Formula, Symmetry, Functional, Remark, Result
InAl3N3Sb, P3m1, LAK, -, DOS within ~0.2 eV of E_F 0.114 states/eV per atom
tetragonal GaAu2BaGe, No. 119, HSE06, without LO-TO splitting, maximum zone-center phonon frequency (no LO-TO splitting) 167 1/cm
ZrRuNiMg, F-43m, HSE06, without LO-TO splitting, maximum zone-center phonon frequency (no LO-TO splitting) 307 1/cm
orthorhombic Al3ZnTi2, No. 65, r²SCAN, -, DOS within ~0.2 eV of E_F 0.456 states/eV per atom; isotropically averaged Drude plasma energy 4.164 eV; direction-averaged ρλ 14.40 10⁻¹⁶ Ω m²